First-principles data

With r2SCAN on HSE06 geometries, we obtain for a Cr_Ti center in rutile TiO2 in #136 (charge 0, spin 1, about C2 symmetry, nucleus: Ti with 6 O at 1.85 to 2.09 Å, 3.55 Å from the atom with the most spin, mean of 2 alike) (remark: not checked against measurements) an e²qQ/h of ⁴⁷Ti of -21.9 MHz.

Calculations on the (Sc_Al–Ti_Al) defect complex in w-AlN (charge 0, spin 1/2, about Cs symmetry, nucleus: Ti with 4 N at 1.96 to 2.04 Å, part of the defect and with the most spin) with DD-PBE0 on HSE06 geometries (remark: not checked against measurements) yield an e²qQ/h of ⁴⁷Ti of -33.7 MHz.